* Y2BiSbO8 in Cmmm, neutral O vacancy (next to 1 Sb and 2 Y), 24-atom cell: HSEsol (remark: doubtful) calculated max. energy gap near EF 1.050 eV
* YSeO3F in P21/c, H_O (3-fold site), 1 in 12: hybrid DFT (HSE06) calculated max. energy gap near EF 1.752 eV, calculated electronic gap between occupied and empty levels 1.752 eV, M_tot per cell 1 μB
* magnesium zirconate (MgZrO3) in R-3: DD-RSH-CAM calculated max. energy gap near EF 7.852 eV, calculated electronic gap between occupied and empty levels 7.852 eV
* ordered SrS0.25Se0.75 in P2/c, Sb_Se (site 3 of 3), 1 in 12: hybrid DFT (HSE06) calculated max. energy gap near EF 1.259 eV, calculated electronic gap between occupied and empty levels 0.707 eV, M_tot per cell 1 μB, highest spin magnetic moment among all atomic sites 0.534 μB